rev-vdW-DF2 predicts that molybdenum tungsten telluride (Mo3WTe8) (Imm2) (-2.4% strain applied along the [100] axis) has a longitudinal stress in uniaxial tension (+) or compression (−) of -3.184 GPa.
r2SCAN gives alpha-TiCr2 (uniaxial [111] strain of +2.4%, laterally clamped) a longitudinal stress in uniaxial tension (+) or compression (−) of 7.452 GPa.
BEEF-vdW predicts that Zr3InN (Pm-3m) (-3% uniaxial strain along [001], other dimensions held) has a longitudinal stress in uniaxial tension (+) or compression (−) of -5.108 GPa.
r2SCAN gives ScNiGa intermetallic (P-62m) (uniaxial [1-100] strain of +3%, laterally clamped) a longitudinal stress in uniaxial tension (+) or compression (−) of 5.020 GPa.
r2SCAN+D3(BJ) gives C10H18Br2N4S2Sn (P-1) (+2.4% uniaxial strain along [010], other dimensions held) a longitudinal stress in uniaxial tension (+) or compression (−) of 0.470 GPa.
PBEsol predicts that La2Pd3CuGa4 intermetallic (P-4m2) (-0.8% strain applied along the [100] axis) has a longitudinal stress in uniaxial tension (+) or compression (−) of -0.721 GPa.
r2SCAN gives HfScIr2 intermetallic (P42/mmc) (+2.4% strain applied along the [100] axis) a longitudinal stress in uniaxial tension (+) or compression (−) of 0.111 GPa.
BLYP gives inverse perovskite Ti3AlN (+1.2% strain applied along the [001] axis) a longitudinal stress in uniaxial tension (+) or compression (−) of -0.323 GPa.